Compound  Symmetry  Case  Method  Remark  Result
VTa₄NbC₆  P3m1  -  r2SCAN+SOC  -  N(E) within ~0.4 eV of EF 0.346 states/eV per atom
MgLa₂Si₂  P4/mbm  Ca substitutional on La, 1 in 12  LDA  -  N(E) within ~0.4 eV of EF 0.488 states/eV per atom
IrAl2  P31m  -  PBEsol  -  N(E) within ~0.4 eV of EF 0.256 states/eV per atom
NbPd5  C2/m  Pt substituting for Pd (site 2 of 3), 3.33% Pt  PBEsol  -  N(E) within ~0.4 eV of EF 0.792 states/eV per atom
SmAgPb  Cmc2₁  -  PBEsol  -  N(E) within ~0.4 eV of EF 2.871 states/eV per atom; spin polarization around the Fermi energy 81.23 %; maximum spin magnetic moment on a single atom 5.439 μB
LaCu₂Al₃  P6/mmm  -  r2SCAN  -  N(E) within ~0.4 eV of EF 0.287 states/eV per atom
Cr3Si-type Nb₃Rh  -  Zr substitutional on Nb, 1 in 24  HSE06  -  N(E) within ~0.4 eV of EF 0.524 states/eV per atom
Y₂PdGa  Fm-3m  -  optB88-vdW  -  N(E) within ~0.4 eV of EF 0.677 states/eV per atom
hexagonal niobium diboride  -  Y substitutional on Nb, 12.5% Y  r2SCAN+SOC  -  N(E) within ~0.4 eV of EF 0.310 states/eV per atom
TiSnS₂Se₂  C2/m  -  optB88-vdW  -  N(E) within ~0.4 eV of EF 0.339 states/eV per atom
Ca₂IrRh₃  R-3m  -  r2SCAN  -  N(E) within ~0.4 eV of EF 0.952 states/eV per atom
RbCuTe₃  C2/c  Pd substitutional on Cu, 1 in 6  r2SCAN+SOC  -  N(E) within ~0.4 eV of EF 0.356 states/eV per atom
SrLaAg₁₀  Pmmm  Au substitutional on Ag (site 2 of 5), 1 in 20  WC  -  N(E) within ~0.4 eV of EF 0.493 states/eV per atom
In₃Se₄  R-3m  Sb substitutional on In (6-fold site), 1 in 12  rVV10  -  N(E) within ~0.4 eV of EF 0.280 states/eV per atom
Mg2Cu3Ge  R-3m  -  PBEsol  -  N(E) within ~0.4 eV of EF 0.266 states/eV per atom
Na₃Pt₁₀Si₅  R32  Au substitutional on Pt (site 1 of 3), 1 in 20  r2SCAN+SOC  -  N(E) within ~0.4 eV of EF 0.290 states/eV per atom
Y₄P₂TeSe  C2/m  -  MS-PBEl  -  N(E) within ~0.4 eV of EF 0.366 states/eV per atom
TaW₃S₃Se₅  P1  Bi substitutional on W (next to 1 S and 5 Se), 1 in 6  rVV10  -  N(E) within ~0.4 eV of EF 0.482 states/eV per atom
Ta₃W₃Mo  R3m  Cr substitutional on Mo, 1 in 4  HSE06  -  N(E) within ~0.4 eV of EF 0.536 states/eV per atom
SrIr4Zn8  C2/m  -  MS-PBEl  -  N(E) within ~0.4 eV of EF 0.410 states/eV per atom
RuRhAlSi  F-43m  neutral Al on the Si site, 32-atom cell  SCAN  -  N(E) within ~0.4 eV of EF 0.245 states/eV per atom
Mg₃YCu₈  Cm  Ni substitutional on Cu (site 1 of 4), 1 in 24  HSE06  -  N(E) within ~0.4 eV of EF 0.386 states/eV per atom
ScZrZn2  P4/mmm  -  HISS  -  N(E) within ~0.4 eV of EF 0.513 states/eV per atom
BaPt₂As₂  I4/mmm  -  LDA  -  N(E) within ~0.4 eV of EF 0.458 states/eV per atom
YSi₃  I4/mmm  vanadium substitutional on Y (site 2 of 2), 1 in 8  r2SCAN  doubtful  N(E) within ~0.4 eV of EF 0.365 states/eV per atom; total spin moment ms of the cell 2.452 μB; maximum spin magnetic moment on a single atom 2.414 μB
La₂Ir₂Pt₂P₃  I-4m2  Se substitutional on P (5-fold site), 1 in 12  r2SCAN+SOC  -  N(E) within ~0.4 eV of EF 0.358 states/eV per atom
Pd₃AuP₈  R-3  neutral B in an interstitial position, 24-atom cell  HSE06  -  N(E) within ~0.4 eV of EF 0.273 states/eV per atom
TiMo₃Te₈  Cm  -  rVV10  -  N(E) within ~0.4 eV of EF 0.487 states/eV per atom
TiTaNbC₃  P3m1  neutral Ta vacancy (site 1 of 2), 48-atom cell  PBEsol  -  N(E) within ~0.4 eV of EF 0.298 states/eV per atom
Co₃Ni₅Cu₂  P3m1  -  r2SCAN  -  N(E) within ~0.4 eV of EF 0.915 states/eV per atom; spin polarization around the Fermi energy -68.48 %; maximum spin magnetic moment on a single atom 1.990 μB
Pt3Al  I4/mcm  -  EV93  -  N(E) within ~0.4 eV of EF 0.513 states/eV per atom
Cu₂Al₃  P-3m1  Mg substitutional on Al (11-fold site), 1 in 18  r2SCAN  -  N(E) within ~0.4 eV of EF 0.238 states/eV per atom